First-principles data

According to HSE06-D3(BJ) on r2SCAN+rVV10 geometries, a bilayer of WSiGeN4 (N-Ge-N-W-N-Si-N from the bottom) on WSiGeN4 (N-Si-N-W-N-Ge-N from the bottom) in AbBcBbA CbBaBbC stacking (registry given bottom first, anions in caps) (remark: not checked against measurements; sensitive to the layer spacing, which this method didn't relax) has an energy above the AbBcBbA BaAcAaB stacking of 52.35 meV per unit cell.

At the PBEsol ΔSCF on r2SCAN+rVV10 geometries level, an N atom (in C6H18HfN3; bonded to 2 C and Hf) of the adsorbed product of the step Hf(NMe2)4 → Hf(NMe2)3* + NMe2* on bare Ta(110) (coverage 0.81 per nm²) (remark: its lab check passed, but had no case like this; the product may have lower forms; the hole is probably overscreened in this small cell; a charge-transfer final state, so the main line may lie higher) shows a N 1s binding energy (referenced to the Fermi level, calibrated to one measured line) of 398.33 eV.

At the rev-vdW-DF2 level, solid Mn(hfac)2(C3H6O)2 (C3H6O has SMILES CC(C)=O) (molecular crystal, space group Cc, an ordered model of a disordered crystal) (remark: this method missed its lab check on differences between like compounds) shows a ΔZPVE (solid → vapor) of -5.1 kJ/mol.

At the r2SCAN on HSE06 geometries level, Al on Si's site next to Ti on Hf's site in HfSiO4 (I41/amd) (charge +2, spin 3/2, about C1 symmetry, nucleus: Hf with 8 O at 2.05 to 2.31 Å, 4.05 Å from the atom with the most spin) (remark: hardly checked against measurements for such a metal; the isotropic part lacks core polarization) shows an A_iso(¹⁷⁷Hf) of -5.71 MHz and an axial part (A∥ − A_iso)/2 of the ¹⁷⁷Hf hyperfine tensor of 0.17 MHz.